Simulation summary

We ran r²SCAN on HgBeF4 (space group Cmcm) and found that its calculated density is 6.41 g/cm^3, its formation energy with respect to competing phases is 20 meV per atom and its cohesion energy is 3.83 eV/atom.

When cubic CdCa3Se3S (space group Pm-3m) is calculated with r²SCAN, the calculated density is 4.22 g/cm^3, the formation energy with respect to competing phases is 50 meV per atom and the cohesion energy is 4.15 eV/atom.

We ran r²SCAN on tetragonal Ta41Sb8Se8 (space group P4/mmm) and found that its calculated density is 12.55 g/cm^3, its formation energy with respect to competing phases is 75 meV per atom, its cohesion energy is 6.68 eV/atom and its total density of states (TDOS) at E_F is 0.52 per eV per atom.

We ran r²SCAN on tetragonal CrMn3Co4S8 (space group P-4) and found that its calculated density is 3.82 g/cm^3, its formation energy with respect to competing phases is 63 meV per atom and its cohesion energy is 4.24 eV/atom.

We ran r²SCAN on orthorhombic Ta2LaNaO7 (space group Cmc21) and found that its calculated density is 7.45 g/cm^3, its formation energy with respect to competing phases is 10 meV per atom and its cohesion energy is 6.94 eV/atom.

We ran r²SCAN+rVV10 on monoclinic Ga2MgSe4 (space group C2/m) and found that its calculated density is 4.54 g/cm^3 and its cohesion energy is 3.53 eV/atom.

When tetragonal TiSiS (space group P4/nmm) is calculated with GGA-PBEsol, the calculated density is 4.14 g/cm^3, the formation energy with respect to competing phases is -2 meV per atom and the total density of states (TDOS) at E_F is 0.25 per eV per atom.

When orthorhombic HfGd2Na2Si3O12 (space group Ibca) is calculated with r²SCAN, the calculated density is 5.60 g/cm^3, the formation energy with respect to competing phases is 58 meV per atom and the cohesion energy is 6.43 eV/atom.

We ran r²SCAN+rVV10 on TlHf4Te5 (space group P-6m2) and found that its calculated density is 10.18 g/cm^3, its cohesion energy is 4.92 eV/atom and its total density of states (TDOS) at E_F is 0.35 per eV per atom.

When cubic FeMn2H6 (space group Fm-3m) is calculated with r²SCAN, the calculated density is 4.65 g/cm^3, the formation energy with respect to competing phases is -82 meV per atom and the cohesion energy is 2.90 eV/atom.

When orthorhombic TiZnCuKSe3S (space group Ama2) is calculated with r²SCAN, the calculated density is 3.88 g/cm^3, the formation energy with respect to competing phases is 40 meV per atom and the cohesion energy is 3.76 eV/atom.

Experiment gives TiO2 (phase not stated) a density of 4.23 g/cm³ (fully dense) and a cohesive energy of 456 kcal/mol (total bonding energy per mole of formula units). When orthorhombic TiO2 (space group Pbcn) is calculated with r²SCAN, the calculated density is 4.26 g/cm^3, the formation energy with respect to competing phases is 16 meV per atom and the cohesion energy is 6.77 eV/atom.

When trigonal IrCa9 (space group P-3m1) is calculated with r²SCAN, the calculated density is 2.28 g/cm^3, the formation energy with respect to competing phases is 131 meV per atom, the cohesion energy is 2.60 eV/atom and the total density of states (TDOS) at E_F is 0.65 per eV per atom.

When CuMg2AlTe4 (space group I-4) is calculated with r²SCAN+rVV10, the calculated density is 4.48 g/cm^3, the formation energy with respect to competing phases is 20 meV per atom and the cohesion energy is 3.38 eV/atom.

We ran r²SCAN on tetragonal GeMoO4 (space group I41md) and found that its calculated density is 6.18 g/cm^3, its formation energy with respect to competing phases is 79 meV per atom, its cohesion energy is 5.34 eV/atom and its total density of states (TDOS) at E_F is 0.12 per eV per atom.

When rhombohedral Ta3C2As2 (space group R-3m) is calculated with r²SCAN, the calculated density is 11.89 g/cm^3, the formation energy with respect to competing phases is 165 meV per atom, the cohesion energy is 6.86 eV/atom and the total density of states (TDOS) at E_F is 0.63 per eV per atom.

We ran r²SCAN on rhombohedral Pt6Nb4Ti5B18 (space group R-3m) and found that its calculated density is 9.69 g/cm^3, its formation energy with respect to competing phases is 76 meV per atom, its cohesion energy is 6.68 eV/atom and its total density of states (TDOS) at E_F is 0.30 per eV per atom.

We ran r²SCAN+rVV10 on tetragonal Zn5P2Se2 (space group P-4m2) and found that its calculated density is 5.09 g/cm^3, its formation energy with respect to competing phases is 37 meV per atom and its cohesion energy is 2.80 eV/atom.

When rhombohedral Cd4Ca7Sb4Te5 (space group R-3m) is calculated with r²SCAN+rVV10, the calculated density is 5.08 g/cm^3, the formation energy with respect to competing phases is 6 meV per atom and the cohesion energy is 3.46 eV/atom.

We ran r²SCAN on monoclinic Ga3Zr8C6 (space group P2/m) and found that its calculated density is 6.77 g/cm^3, its cohesion energy is 6.76 eV/atom and its total density of states (TDOS) at E_F is 0.182 per eV per atom.

When Cu4In4PTe7 (space group F-43m) is calculated with r²SCAN, the calculated density is 5.86 g/cm^3, the formation energy with respect to competing phases is 40 meV per atom, the cohesion energy is 3.09 eV/atom and the total density of states (TDOS) at E_F is 0.35 per eV per atom.

When Pb2MgSe3 (space group Pnma) is calculated with r²SCAN+rVV10, the calculated density is 6.74 g/cm^3, the formation energy with respect to competing phases is 95 meV per atom and the cohesion energy is 3.53 eV/atom.

We ran r²SCAN on tetragonal HfSiAs (space group P4/nmm) and found that its calculated density is 8.84 g/cm^3, its formation energy with respect to competing phases is 23 meV per atom, its cohesion energy is 5.41 eV/atom and its total density of states (TDOS) at E_F is 0.30 per eV per atom.

When triclinic GaIn13MnMgLiAs16 (space group P1) is calculated with r²SCAN+rVV10, the calculated density is 5.38 g/cm^3, the formation energy with respect to competing phases is 53 meV per atom, the cohesion energy is 3.19 eV/atom and the total density of states (TDOS) at E_F is 0.10 per eV per atom.